When a surface Al atom (bonded to 5 O; 1.4 Å below the adsorbate-free surface's top heavy atom) beside the adsorbed product of the step O-H* + WCl5 → O-WCl4* + HCl on hydroxyl-terminated α-Al$_2$O$_3$(0001) at a bridging OH coverage of 15.3 nm⁻² (surface coverage 0.73 nm⁻²) is calculated with r2SCAN on r2SCAN+rVV10 geometries (remark: the product may have lower forms), the Bader atomic charge q(Al) in the electronic ground state is 2.50 e and the q$_{Bader}$(Al) with the core hole (hole charge included) is 2.97 e. When a surface Al atom (bonded to 3 N, and to Si of the adsorbate; 0.1 Å above the adsorbate-free surface's top heavy atom) beside the adsorbed product of the step Si2Cl6 → SiCl3* + SiCl3* (SiCl3 = trichlorosilyl) on clean (10-10) surface of AlN (surface coverage 1.08 nm⁻²) is calculated with r2SCAN on r2SCAN+rVV10 geometries (remark: the product may have lower forms), the Bader atomic charge q(Al) in the electronic ground state is 2.32 e and the q$_{Bader}$(Al) with the core hole (hole charge included) is 2.11 e.